DFT results

Within PBEsol, ordered Mg0.75Zn0.25O in Cmmm (remark: doubtful) is found to have a direction-averaged hole mass m_h (harmonic mean) of 1.585 m_e.
Ni3In2Bi in P6/mmm (P6/mmm order with 33% unlike pairs) was studied in HSE06 (remark: doubtful: it includes the strain energy of another functional's geometry), where its energy relative to the ordered P-6m2 structure equals 26.74 meV/atom.